DFT results

crystal	system	functional	remark	uncorrected oxygen removal energy at the stoichiometric interface with respect to O2 at 0 K [eV per O removed]
orthorhombic (Pca2_1) Hf0.5Zr0.5O2(001) ferroelectric capacitor with O-terminated IrO2(100) electrodes at zero bias	8 cation planes thick, ordered alloy, rutile IrO2 strained to fit the film, abrupt single-domain model, polarization counted from cubic fluorite, with 1 O removed for each outermost cation at its top interface, polarized away from the top interface	r²SCAN+rVV10	not checked against measurements; an electrode reconstructed; the reference film became distorted at an interface; includes any change in the interface's reconstruction	3.13
a shorted capacitor of polar (Pca21) HfO2 (001) between W(110) electrodes	8 cation planes thick, bcc W strained to fit the film, abrupt single-domain model, polarization counted from cubic fluorite, with 1/2 O removed for each outermost cation at its top interface, polarized toward the top interface	r²SCAN+rVV10	not checked against measurements; includes any change in the interface's reconstruction	4.86
orthorhombic (Pca2_1) HfO2(001) ferroelectric capacitor with Ti-terminated TiN(111) electrodes at zero bias	8 cation planes thick, rock-salt TiN strained to fit the film, abrupt single-domain model, polarization counted from cubic fluorite, with 1 O removed for each outermost cation at its top interface, polarized toward the top interface	PBEsol with a finer k-mesh on r²SCAN+rVV10 geometries	not checked against measurements; an energy is sensitive to spin; includes any change in the interface's reconstruction	5.27
ferroelectric Pca2_1 ZrO2(001) film sandwiched between Mo(110) electrodes under short-circuit conditions	8 cation planes thick, bcc Mo strained to fit the film, abrupt single-domain model, polarization counted from cubic fluorite, with 1 O removed for each outermost cation at its top interface, polarized toward the top interface	LDA on r²SCAN+rVV10 geometries	not checked against measurements; an energy is sensitive to the k-mesh; includes any change in the interface's reconstruction	4.91
orthorhombic (Pca2_1) ZrO2(001) ferroelectric capacitor with Ti-terminated TiN(111) electrodes at zero bias	8 cation planes thick, rock-salt TiN strained to fit the film, abrupt single-domain model, polarization counted from cubic fluorite, with 1/2 O removed for each outermost cation at its top interface, polarized toward the top interface	LDA on r²SCAN+rVV10 geometries	not checked against measurements; includes any change in the interface's reconstruction	5.64
metal-ferroelectric-metal stack of (111)-oriented Pca2_1 Hf0.5Zr0.5O2 and Ir(111) electrodes at zero bias	6 cation planes thick, ordered alloy, fcc Ir strained to fit the film, abrupt single-domain model, polarization counted from cubic fluorite, with 1 O removed for each outermost cation at its top interface, polarized away from the top interface	PBEsol on r²SCAN+rVV10 geometries	not checked against measurements; includes any change in the interface's reconstruction	3.18